compound	space group	method	θ<sub>D</sub>^el [K]
In<sub>2</sub>Ga<sub>3</sub>As<sub>5</sub>	C2, no. 5	DFT (PBEsol)	281.8